DFT results

hydroxylated α-cristobalite SiO<sub>2</sub>(101) (single silanols, 4.9 OH/nm²), reaction O-TaCl4* + H → O-TaCl3* + HCl (ligand's removal by a hydrogen atom; following O-H* + TaCl5 → O-TaCl4* + HCl; the grafted Ta is bonded to one O and one OH of the surface), calculated in a cell of 1.63 square nanometers by rev-vdW-DF2//r2SCAN+rVV10 (remark: not checked against measurements) → E(TS) − E(adsorbed reactants) 0.02 eV, ΔE‡ relative to separated reactants -0.05 eV, back-reaction barrier from the surface-bound products 0.74 eV, overall kinetic barrier (largest E<sub>later</sub> − E<sub>earlier</sub> over all pairs of states, counting desorption) 0.06 eV
2×1-reconstructed Si(100) with both atoms of each dimer terminated by one H apiece, reaction Si-H* + Hf(MeCp)2Me(OMe) → Si-Me* + HfH(MeCp)2(OMe) (Hf(MeCp)2Me(OMe) = methoxo(methyl)bis(methylcyclopentadienyl)hafnium), cell footprint 1.18 nm² by r2SCAN+rVV10 (remark: this method missed its lab check on barriers) → E<sub>TS</sub> − E<sub>IS</sub>, with the adsorbed state as initial state (IS) 1.41 eV, apparent barrier (transition state vs. separated reactants) 0.74 eV